DFT results

- SrLaAu3 (space group Cmcm), (001) surface, 9.1 Å film: DFT-PBEsol electron work function 3.29 eV
- MnNi4Ge (space group C2/m), (100) surface, 3.7 Å film: DFT-PBEsol electron work function 4.42 eV
- Co3Pt5(110) surface (space group P4/mmm), slab thickness = 3.8 Å: BEEF-vdW electron work function 5.52 eV
- La3PAs2 (space group Immm), (001) surface, 19.3 Å film: HSEsol (remark: doubtful: this k-mesh is coarse for a metal) electron work function 3.60 eV
- MnPd4(001) surface (space group I4/m), slab thickness = 5.9 Å: DFT-PBEsol (remark: not the ground state) electron work function 4.93 eV
- hexagonal cobaltous sulfide(10-10) surface, slab thickness = 11.4 Å: DFT-r2SCAN electron work function 5.28 eV; vs measured: CoS (P63/mmc): work function = 4.21 eV (powder, UPS)
- NbV3Te8 (space group R-3m), sheet, layer count 2: BEEF-vdW (remark: doubtful: the cells may differ in a second way, such as a distortion that only some of them made, so their differences needn't come from the stated change) electron work function 5.03 eV
- Zr3Ga3Al, (100) film, about 10 Å thick (on the ordered crystal's own axes), with Cd for the outermost Al: DFT-r2SCAN electron work function 3.90 eV
- ScAu (space group Pm-3m), (110) surface, 9.5 Å film: DFT-HSE06 electron work function 3.81 eV
- Ru4Rh3Ni(11-20) surface (space group P-6m2), slab thickness = 4.0 Å: DFT-r2SCAN electron work function 4.43 eV
- CaPt2GaSi(100) surface (space group P4/nmm), slab thickness = 6.2 Å: DFT-HSE06 (remark: doubtful) electron work function 3.97 eV
- Sr3AgIn(001) surface (space group Cmcm), slab thickness = 11.3 Å: DFT-PBEsol electron work function 2.92 eV
- Zr2MnRh(110) surface (space group P4/mmm), slab thickness = 11.3 Å: DFT-PBEsol electron work function 4.08 eV
- HfTaS2Se2 (space group C2/m), sheet, 4 layers: rVV10 electron work function 5.14 eV
- NiCu3Al3(11-20) surface (space group R3m), slab thickness = 6.7 Å: DFT-HSE06 electron work function 4.44 eV
- full-Heusler HfNi2Sn(110) surface (space group Fm-3m), slab thickness = 11.0 Å: DFT-PBEsol electron work function 4.26 eV
- Fe3Al (space group I4/mmm), (100) surface, 10.0 Å film: GAM electron work function 4.58 eV
- RhIn2 (space group Fm-3m), (111) surface, 10.9 Å film: r2SCAN+SOC electron work function 4.12 eV
- LiTl2TiCl6(10-10) surface (space group P-3m1), slab thickness = 17.8 Å: DFT-PBEsol electron work function 4.06 eV
- BaCuGa2(001) surface (space group Cmcm), slab thickness = 10.6 Å: HSE12s electron work function 3.63 eV
- ScZrRuGa(110) surface (space group P4mm), slab thickness = 9.2 Å: DFT-r2SCAN electron work function 4.17 eV
- TaPt2SSe5 (space group Cm), sheet, 2 layers: HSE06+D3(BJ) (remark: doubtful) electron work function 4.39 eV
- Y3AgAl3Ge2 (space group P-62m), (10-10) surface, 6.0 Å film: DFT-r2SCAN electron work function 2.96 eV
- TiVAl2(110) surface (space group P4/mmm), slab thickness = 5.8 Å: DFT-PBEsol electron work function 4.25 eV
- Ta3W2C5(010) surface (space group Immm), slab thickness = 8.8 Å: rev-vdW-DF2 electron work function 4.31 eV
- YZnRhGe2 (space group I-4m2), (100) surface, 4.0 Å film: AM05 electron work function 3.63 eV
- Au2Sb(11-20) surface (space group P6_3/mmc), slab thickness = 10.4 Å: DFT-r2SCAN electron work function 4.75 eV
- Zr2BN(100) surface (space group Cmcm), slab thickness = 8.3 Å: DFT-r2SCAN electron work function 3.59 eV
- Sc5PtIn4(101) surface (space group P4/mmm), slab thickness = 9.6 Å: SG4 electron work function 3.43 eV
- Ti2CF2 (space group P-3m1), sheet, 1 layer: rVV10 electron work function 4.90 eV
- V2FePt6(10-10) surface (space group P-62m), slab thickness = 12.7 Å: r2SCAN+rVV10 (remark: not the ground state) electron work function 5.10 eV
- UCu2Ge2(100) surface (space group I4/mmm), slab thickness = 7.9 Å: PBEsol+SOC electron work function 4.16 eV